Simulation summary

Within G₀W₀@r2SCAN (with r2SCAN's spin-orbit coupling added), PdSiSe₃ (space group C2/m, #12) is found to have a calculated minimum direct band gap (G0W0+SOC) of 2.24 eV and a calculated ΔE_g (direct minus fundamental, SOC-corrected G0W0) of 0.24 eV.
Within G₀W₀@r2SCAN (with r2SCAN's spin-orbit coupling added), InSc₃S₆ (space group C2/c, #15) is found to have a calculated minimum direct band gap (G0W0+SOC) of 2.68 eV and a calculated ΔE_g (direct minus fundamental, SOC-corrected G0W0) of 0.02 eV.
chalcopyrite In₀.₅Ga₀.₅P was studied in G₀W₀@r2SCAN (with r2SCAN's spin-orbit coupling added), where its calculated minimum direct band gap (G0W0+SOC) equals 1.99 eV and its calculated ΔE_g (direct minus fundamental, SOC-corrected G0W0) equals 0.00 eV.
ordered CdTe₀.₂₅Se₀.₇₅ (space group I4̄2m, #121) was studied in G₀W₀@r2SCAN (with r2SCAN's spin-orbit coupling added), where its calculated minimum direct band gap (G0W0+SOC) equals 1.50 eV and its calculated ΔE_g (direct minus fundamental, SOC-corrected G0W0) equals 0.00 eV.
Within G₀W₀@r2SCAN (with r2SCAN's spin-orbit coupling added), CaSrGe (space group Pnma, #62) is found to have a calculated minimum direct band gap (G0W0+SOC) of 1.01 eV and a calculated ΔE_g (direct minus fundamental, SOC-corrected G0W0) of 0.02 eV.
Ca₄N₂S (space group Cmcm, #63) was studied in G₀W₀@r2SCAN, where its calculated minimum direct band gap (G0W0+SOC) equals 2.22 eV and its calculated ΔE_g (direct minus fundamental, SOC-corrected G0W0) equals 0.12 eV.
CaSn(BO3)2 (space group R-3) was studied in G₀W₀@r2SCAN (with r2SCAN's spin-orbit coupling added), where its calculated minimum direct band gap (G0W0+SOC) equals 7.37 eV and its calculated ΔE_g (direct minus fundamental, SOC-corrected G0W0) equals 0.35 eV.
pyrite-type CdSe₂ was studied in G₀W₀@r2SCAN (with r2SCAN's spin-orbit coupling added), where its calculated minimum direct band gap (G0W0+SOC) equals 1.85 eV and its calculated ΔE_g (direct minus fundamental, SOC-corrected G0W0) equals 0.24 eV.